Formula, Symmetry, System, Functional, Result, lab value
N2S6O4, P1, -, r2SCAN+D4, D_calc 2.19 g/cm³, -
NaMoO2, C2/c, -, r²SCAN, D_calc 5.84 g/cm³; cohesion energy 4.96 eV/atom, -
RbBe2F5, P321, -, r²SCAN, D_calc 2.86 g/cm³; energy above the lowest-energy combination of other phases -7 meV atom⁻¹; cohesion energy 5.02 eV/atom, -
Cs3RbTe, Pm-3m, no spin, PBE, D_calc 2.35 g/cm³; cohesion energy 1.61 eV/atom; density of states at the Fermi energy 0.23 per eV per atom, -
Ta4SnTe, Pmma, -, PBE, D_calc 13.10 g/cm³; energy above the lowest-energy combination of other phases 64 meV atom⁻¹; cohesion energy 6.41 eV/atom; density of states at the Fermi energy 0.53 per eV per atom, -
Li2V2O5(SO4), Cc, -, r2SCAN+U, D_calc 2.65 g/cm³; energy above the lowest-energy combination of other phases 65 meV atom⁻¹, -
CsBa2InPa2O9, P3m1, -, r²SCAN, D_calc 7.52 g/cm³; energy above the lowest-energy combination of other phases 19 meV atom⁻¹; cohesion energy 6.21 eV/atom, -
Sm2Te2S, Ibam, -, PBE, D_calc 6.25 g/cm³; energy above the lowest-energy combination of other phases 53 meV atom⁻¹; density of states at the Fermi energy 0.02 per eV per atom, -
Ag2S3O10, C2, -, r2SCAN+rVV10, D_calc 3.91 g/cm³; energy above the lowest-energy combination of other phases 50 meV atom⁻¹; cohesion energy 4.02 eV/atom, -
Cu2IrO3, C2/m, -, r²SCAN, D_calc 8.64 g/cm³; energy above the lowest-energy combination of other phases 113 meV atom⁻¹; cohesion energy 4.52 eV/atom; density of states at the Fermi energy 0.31 per eV per atom, -
TlInI2, Pmma, -, r2SCAN+rVV10, D_calc 6.40 g/cm³; energy above the lowest-energy combination of other phases 5 meV atom⁻¹; cohesion energy 2.59 eV/atom, -
U3TiSb5, P6_3/mcm, -, PBE, D_calc 10.24 g/cm³; energy above the lowest-energy combination of other phases -77 meV atom⁻¹; cohesion energy 4.57 eV/atom; density of states at the Fermi energy 1.89 per eV per atom, -
TiZnSb, P4/nmm, -, PBE, D_calc 6.63 g/cm³; energy above the lowest-energy combination of other phases 178 meV atom⁻¹; cohesion energy 3.19 eV/atom; density of states at the Fermi energy 1.03 per eV per atom, -
CsCuZrSe3, Cmcm, -, r2SCAN+rVV10, D_calc 5.51 g/cm³; energy above the lowest-energy combination of other phases -89 meV atom⁻¹; cohesion energy 4.52 eV/atom, -
Hg3AsTe4Cl, P6_3mc, -, r2SCAN+rVV10, D_calc 7.16 g/cm³; cohesion energy 2.09 eV/atom, -
CoMnIn2O6, P2_1/c, -, r2SCAN+U, D_calc 6.89 g/cm³; energy above the lowest-energy combination of other phases 52 meV atom⁻¹, -
Rb2AuI, P-6m2, -, PBE, D_calc 3.36 g/cm³; energy above the lowest-energy combination of other phases 57 meV atom⁻¹; cohesion energy 2.31 eV/atom, -
LiCN (lithium cyanide), P6_3mc, -, r²SCAN, D_calc 1.28 g/cm³; cohesion energy 4.98 eV/atom, "LiCN (orthorhombic, Pnma): density = 1.025 g/cm³"
NbBeB4, Cmmm, -, r²SCAN, D_calc 4.94 g/cm³; cohesion energy 6.10 eV/atom; density of states at the Fermi energy 0.21 per eV per atom, -
K4Au(N3)2Cl, P-3m1, -, r2SCAN+rVV10, D_calc 2.70 g/cm³; energy above the lowest-energy combination of other phases 67 meV atom⁻¹; cohesion energy 3.66 eV/atom, -
MnBr2 (manganous bromide), P-3m1, -, r2SCAN+U, D_calc 4.17 g/cm³, density = 4.39 g/cm³ (hexagonal)
LiAlZr2S6, P-31m, -, r2SCAN+rVV10, D_calc 3.26 g/cm³; energy above the lowest-energy combination of other phases 60 meV atom⁻¹; cohesion energy 5.18 eV/atom, -
NbCrB4, Cmmm, -, r²SCAN, D_calc 6.07 g/cm³; energy above the lowest-energy combination of other phases 114 meV atom⁻¹; cohesion energy 6.24 eV/atom; density of states at the Fermi energy 0.32 per eV per atom, -
Be3B, P-3m1, -, PBE, D_calc 2.10 g/cm³; energy above the lowest-energy combination of other phases 373 meV atom⁻¹; cohesion energy 4.00 eV/atom; density of states at the Fermi energy 0.21 per eV per atom, -